Computed values

Calculations on CoNiAl2 (P21, #4) with LDA yield a density of states within about 0.2 eV of the Fermi energy of 0.793 states/eV per atom.

With r2SCAN, we obtain for PrYH6 (P4/mmm) a largest atomic spin magnetic moment of 1.952 μ_B.

Calculations on the (110) surface of Heusler FeCo2Ge (Fm-3m) (4.0 Å film) with PBEsol yield an E_surf of 1.98 J m⁻².

Calculations on the (11-20) facet of CdSnPAs (R3m, #160) (6.4 Å film) with PBEsol yield a density of states within about 0.2 eV of the Fermi energy of 0.340 states/eV per atom.

With PBEsol, we obtain for a two-dimensional structure of Mo2NbReS8 a computed bandgap energy of 1.61 eV.

Calculations on a neutral V_Ir center in A15 Ti3Ir (32-atom cell, Ir-rich) with PBE yield a formation energy of 4.73 eV.

With PBE, we obtain for the (11-20) facet of ScZnInO4 (R3m, #160) (3.4 Å film) a mean distance to the closest neighbouring atom of 1.978 Å, a height difference between the highest and lowest nuclei in the film of 2.538 Å and a shortest interatomic distance of 1.919 Å.

Calculations on Bi2Sb2SeTe5 (Pm, #6) with PET-OMAD-S (machine-learned potential) (remark: doubtful: it includes the strain energy of another functional's geometry) yield an enthalpy of formation of -0.20 eV atom⁻¹.

Calculations on Cd2HgSeTe2 (Imm2, #44) with r2SCAN yield a harmonic average of the effective mass of holes over crystal directions of 0.104 m_e.

Calculations on the (11-20) facet of B2NP (R3m, #160) (8.6 Å film) with rSCAN (remark: doubtful: it includes the strain energy of another functional's geometry) yield an E_surf of 0.47 J m⁻².

Calculations on a neutral Li vacancy in LiNbF6 (R-3) (32-atom cell, from the pure elements) with LAK (remark: doubtful: it includes the strain energy of another functional's geometry) yield a formation energy of 8.90 eV.

With PBE, we obtain for a neutral P_i center in Al2BP3 (I-4m2, #119) (30-atom cell, from the pure elements) (remark: doubtful: it includes the strain energy of another functional's geometry) a formation energy of 0.77 eV.

Calculations on the (100) facet of RhCuAl4 (I422, #97) (5.9 Å film) with PBEsol (remark: doubtful: it includes the strain energy of another functional's geometry) yield an E_surf of 1.90 J m⁻².

With r2SCAN+D3(BJ)-ATM, we obtain for the (10-10) facet of 2H delafossite GaCuO2 (7.9 Å film) a VBM depth below vacuum of 4.97 eV.

Calculations on Pb3Sn2Se5 (C2/m, #12) with LAK (remark: doubtful: it includes the strain energy of another functional's geometry) yield an enthalpy of formation of -0.51 eV atom⁻¹.

Calculations on a neutral Ga vacancy (site 2 of 2) in Ga2NbSbO8 (Cm) (36-atom cell) with LDA (remark: doubtful: the moment doesn't fit the electron count, so bands are partly filled on this k-mesh) yield a total magnetic moment per cell of 1.647 μ_B and a largest atomic spin magnetic moment of 0.761 μ_B.

With PBEsol, we obtain for Cs5KZnSe4 (Cc, #9) (remark: doubtful: it includes the strain energy of another functional's geometry) an alloy formation enthalpy from the P63mc parent compounds K6ZnSe4 and Cs6ZnSe4 of 10.54 meV per atom.

Calculations on hcp Rh (P63/mmc) with rSCAN yield a computed bandgap energy of 0.00 eV. As measured, Rh (Fm-3m) has a band gap of 0 eV (a metal, no gap).

With PBE0@PBE, we obtain for the (100) facet of ordered Ga0.5Al0.5N (P-4m2, #115) (7.9 Å film) an E_vac − E_CBM of 3.02 eV.

Calculations on the (001) facet of C49 titanium disilicide (3.6 Å film) with LDA yield a density of states within about 0.2 eV of the Fermi energy of 0.696 states/eV per atom.

With r2SCAN, we obtain for Ga2Al3Sb5 (Cm) a cell length a of 7.554 Å, a unit cell dimension b of 4.363 Å and a length of lattice vector c of 17.95 Å.

With PBEsol, we obtain for a N_O center (site 3 of 3) in ordered Ge0.25Sn0.75O2 (Immm, #71) (1 in 16) (remark: doubtful: it includes the strain energy of another functional's geometry) an energy of substitution of 4.44 eV.

Calculations on the (110) facet of MgTiAgTl (F-43m, #216) (4.8 Å film) with r2SCAN yield an E_surf of 0.83 J m⁻².

Calculations on the (11-20) facet of Ga2AlP3 (P3m1, #156) (5.8 Å film) with PET-MAD-S 1.6 (machine-learned potential) yield an E_surf of 0.98 J m⁻².

With SevenNet-0 (machine-learned potential), we obtain for the (100) surface of rutile MoO2 (P42/mnm) (9.3 Å film) an E_surf of 1.20 J m⁻².

Calculations on a two-dimensional structure of 3R-moly disulfide (5 layers) with PET-OMat-S+D3(BJ) (machine-learned potential) yield a cleaving energy of 0.48 J m⁻².

With PBEsol, we obtain for the (001) facet of stannic sulfide (SnS2) (Fd-3m, #227) (7.8 Å film) a mean distance to the closest neighbouring atom of 2.516 Å, a height difference between the highest and lowest nuclei in the film of 5.647 Å and a shortest interatomic distance of 2.466 Å.

Calculations on NbWCr2N2 (P4mm, #99) with LDA yield a density of states within about 0.2 eV of the Fermi energy of 0.415 states/eV per atom.

Calculations on In2AlAs3 (Pm, #6) with PET-OMat-S (machine-learned potential) yield an enthalpy of formation of -0.30 eV atom⁻¹.

With rev-vdW-DF2, we obtain for the (10-10) facet of merenskyite (palladium ditelluride) (14.2 Å film) (remark: doubtful: it includes the strain energy of another functional's geometry) an E_surf of 0.65 J m⁻².

Calculations on a Sn_P center (next to 1 Ga and 3 In) in InGaPAs (R3m, #160) (1 in 8) with LDA (remark: doubtful: the moment doesn't fit the electron count, so bands are partly filled on this k-mesh) yield a total magnetic moment per cell of 0.622 μ_B and a largest atomic spin magnetic moment of 0.193 μ_B.

With r2SCAN, we obtain for the (010) facet of TaNbAsP (Imm2, #44) (5.1 Å film) a vacuum work function of 4.52 eV.